formula, symmetry, system, method, remark, result
hexagonal gallium nitride, -, "substitutional La impurity at the Ga site (LaGa), neutral, 1e20 defects/cm³, averaged over directions", PBEsol (partly with r2SCAN force constants) + T-matrix and Boltzmann transport, "the same calculation in r2SCAN missed its lab check; from a small supercell, whose images affect the defect strongly", lattice thermal conductivity at 200 K 117 W/(m K); lattice thermal conductivity at 400 K 71.8 W/(m K); lattice thermal conductivity at 600 K 53.4 W/(m K)
a free-standing (110) film of 4 cation layers cut from rutile (P42/mnm) GeO2, -, "2×1 cell, with 5 H2O taken up on each face per 36 Å² cell", PBEsol on r2SCAN+rVV10 geometries, the same calculation in r2SCAN+rVV10 missed its lab check, "surface energy (mean of both faces, relative to the crystal and free H2O at 0 K) -1.12 J/m2; energy change from the bare film (per H2O taken up, negative if favorable) -0.948 eV"
clean Ru(0001) surface, -, "surface Ru atom (bonded to 9 Ru, and to Cl of the adsorbate; level with the adsorbate-free surface's top heavy atom; one of 6 alike) beside reacted WCl5 (split into Cl3W (on Ru) and 2 × Cl (on Ru)), coverage 0.99 per nm²", RPBE ΔSCF on r2SCAN+rVV10 geometries, "its lab check passed, but had no case like this; other products may be lower", "core-level Ru 3d5/2 binding energy (from the Fermi level, calibrated to one measured line) 279.69 eV; core-level Ru 3d5/2 binding-energy shift (relative to the substrate's own line) -0.30 eV"
tetragonal (P42/nmc) ZrO2 with Nd on 6.25% of the cation sites and compensating vacancies on 1.56% of the O sites, -, "clamped to the polar phase's (001) plane at +2% biaxial strain, in its own lowest orientation, one quasi-random Zr30Nd2O63 cell", HSE06 on r2SCAN+rVV10 geometries, "not checked against measurements; the tetragonal cell is distorted, and is tetragonal only on average; 4f levels left out", computed band gap (counting any defect levels) 5.37 eV
low-density amorphous structure of InGaZnO₄ at 5.53 grams per cubic centimetre, -, "Ga atom (bonded to 5 O; 2.78 Å from the defect) at interstitial H (charge -1; as a hydroxyl; nearest metals Ga at 2.2 Å, Zn at 2.4 Å, In at 2.7 Å, Ga at 2.8 Å and Zn at 2.9 Å)", DFT (r2SCAN), "not checked against measurements; a learned potential made the glass; metals trap two of the electrons, and in HSE06 such forms are almost never as stable as charge +1; includes a lasting rearrangement of the glass; without the cell's charged background, about 0.2 eV higher per unit of positive charge; with the core hole its sign may differ", initial-state Ga 1s binding-energy shift (relative to its element's mean in the defect-free film) -0.53 eV; initial-state Ga 1s binding-energy shift (relative to the same atom without the defect) -0.17 eV
pseudomorphic Pd on Os(0001), -, -, RPBE, the same calculation in r2SCAN+rVV10 missed its lab check on wetting; this method wrongly makes the bulk metal magnetic, "energy per atom to add monolayer 1 from the unstrained bulk metal (negative if it wets) -0.57 eV; energy per atom to add monolayer 2 from the unstrained bulk metal -0.04 eV; energy per atom to add monolayer 3 from the unstrained bulk metal 0.05 eV; change in surface energy from the first monolayer, against the bulk metal -1.38 J/m²"
a single W adatom on α-cristobalite SiO2(101) with 4.9 single silanols per nm², -, unreacted with the surface, DFT (PBEsol), the same calculation in r2SCAN+rVV10 missed its lab check; rests on an intact structure that is metastable against reacting with the surface, binding energy against the free atom (positive if bound) 0.50 eV
TiN(111) with a mixed O/OH termination (O:OH = 2:1) filling all sites of the next N layer, -, "C atom (bonded to 3 H and N; one of 2 alike) of intact adsorbed HNMe2, coverage 1.08 per nm²", RPBE ΔSCF on r2SCAN+rVV10 geometries, "its lab check passed, but had no case like this; an idealized termination; at best metastable, as a reacted form is lower; the hole is probably overscreened in this small cell", "core-level C 1s binding energy (from the Fermi level, calibrated to one measured line) 287.27 eV"
W(110) with 0.9 Cl per nm² on its terrace, -, "etch step *WCl + *Cl → WCl2(g) (the W is an adatom, and takes Cl from the terrace), 1.13 nm² cell", RPBE//r2SCAN+rVV10, not checked against measurements; a higher saddle may lie on the way; the open-shell product is less sure, "overall barrier (largest rise from any state to a later one, desorption included) 5.62 eV"
the reaction SiCl2F* → SiClF* + Cl* on Ru/Si-terminated CsCl-type RuSi(110), -, -, harmonic transition-state theory on optB88-vdW//rev-vdW-DF2, the same calculation in rev-vdW-DF2 missed its lab check on barriers; the saddle is mainly another motion than the bond's breaking, "log10 of the forward rate constant in s⁻¹ (200 °C) 3.8; log10 of the forward rate constant in s⁻¹ (300 °C) 5.4; log10 of the forward rate constant in s⁻¹ (400 °C) 6.6; log10 of the backward rate constant in s⁻¹ (300 °C, per site at unit coverages) 8.9"
monoclinic HfO2, P21/c, "Al on Hf's site next to N on O's site, charge -1, spin 1/2, on the O site with 3 Hf at a mean 2.08 Å, about C1 symmetry, nucleus: O with 1 Al at 1.85 Å and 2 Hf at 2.02 to 2.12 Å, 2.73 Å from the atom with the most spin", hybrid DFT (HSE06), this charge is never the stable one, isotropic ¹⁷O hyperfine coupling a -6.55 MHz; axial ¹⁷O hyperfine coupling b (A∥ = a + 2b) -2.82 MHz; quadrupole coupling eQVzz/h of ¹⁷O -1.03 MHz; field-gradient asymmetry η 0.85; net spin on the atom (in its Voronoi cell) 0.016 electrons; net s spin on the atom (in its PAW sphere) 0.001 electrons
formation of [Ni(N₂H₄)(H₂O)₅]²⁺ from [Ni(H₂O)₆]²⁺ and N₂H₄ in aqueous solution with release of H₂O, -, "ligand, in any protonation state: hydrazine", r2SCAN-D4/SMD//B3LYP-D4 with 12 explicit outer waters, the same calculation in ωB97M-V/SMD missed its lab check; the method's mean absolute error on like measurements is 1.9 log units, log10 of the binding constant at 25 °C 4.6